Task: estimate the HSE result for the (0001) surface of NiMnF6 (R-3) (ending in half a plane of Ni over 3 F, from the bulk band edges).
Answer: electron affinity 7.43 eV

Task: estimate the HSE result for a (110)-oriented monoclinic ordered Rb<sub>0.5</sub>Li<sub>0.5</sub>F surface (C2/c, No. 15) (Li-terminated, with F beneath, from the bulk band edges).
Answer: electron affinity -0.27 eV

Task: estimate the HSE result for a (001)-oriented monoclinic Cs(NH<sub>3</sub>)OH surface (P2<sub>1</sub>/c, No. 14) (terminated by H (out of CsH<sub>2</sub>), with O, O, H, CsH (out of CsH<sub>2</sub>), H, N, H, 2 H, Cs, H, N, N, H, Cs, 2 H, H, N, H and CsH<sub>2</sub> beneath, from the bulk band edges).
Answer: electron affinity -0.09 eV

Q: What does HSE give for a (10-1)-oriented triclinic C<sub>30</sub>H<sub>28</sub>Co<sub>2</sub>N<sub>6</sub>O<sub>10</sub> surface (P-1, No. 2) (terminated by H (out of C<sub>3</sub>H<sub>3</sub>), with O (out of CNO), half a layer of H, H, O, H (out of CH), N (out of CNO), O (out of C<sub>2</sub>O), CoH (out of CoHN<sub>2</sub>), CH (out of C<sub>3</sub>H<sub>3</sub>), C<sub>2</sub>O (out of C<sub>2</sub>H<sub>3</sub>O), 2 C, CH (out of CH<sub>2</sub>) and C beneath, from the bulk band edges)?
A: The electron affinity is 1.73 eV.

Q: What does HSE give for a (101)-oriented triclinic C<sub>14</sub>H<sub>28</sub>CoN<sub>2</sub>O<sub>12</sub> surface (P-1, No. 2) (terminated by H<sub>2</sub>N (out of H<sub>5</sub>NO<sub>2</sub>), with 2 C (out of C<sub>2</sub>O), 2 C (out of C<sub>2</sub>H), 2 H (out of 3 H) and C beneath, from the bulk band edges)?
A: The electron affinity is 3.15 eV.

Task: estimate the r2SCAN+U result for the (110) surface of Mg4VO5 (I4/m) (ending in MgO over MgO and VO, from the bulk band edges).
Answer: electron affinity 0.24 eV

Q: What does HSE give for the (001) surface of Cu4TiTe4 (I-42m) (ending in Cu over 2 Te, from the bulk band edges)?
A: The electron affinity is 3.02 eV.

Q: What does r2SCAN+rVV10 give for the (310) surface of cubic CsGeBr3 (Pm-3m) (ending in half a plane of Br over CsGeBr, from the bulk band edges)?
A: The electron affinity is 3.74 eV.

Q: What does r²SCAN give for a (311)-oriented cubic double perovskite Sr<sub>2</sub>AlSbO<sub>6</sub> surface (terminated by half a layer of Sb, with SrO<sub>3</sub> beneath, from the bulk band edges)?
A: The electron affinity is 2.27 eV.

Task: estimate the r2SCAN+rVV10 result for a (010)-oriented beta-selenium dioxide surface (O-terminated, with SeO beneath, from the bulk band edges).
Answer: electron affinity 4.51 eV

Q: What does HSE give for a (110)-oriented orthorhombic iron diarsenide surface (Pnnm, No. 58) (As-terminated, with As and 2 Fe beneath, from the bulk band edges)?
A: The electron affinity is 4.52 eV.

Task: estimate the r2SCAN+rVV10 result for a (010)-oriented monoclinic ordered Cd<sub>0.5</sub>Zn<sub>0.5</sub>Te surface (Cm, No. 8) (CdZnTe<sub>2</sub>-terminated, with CdZnTe<sub>2</sub> beneath, from the bulk band edges).
Answer: electron affinity 3.94 eV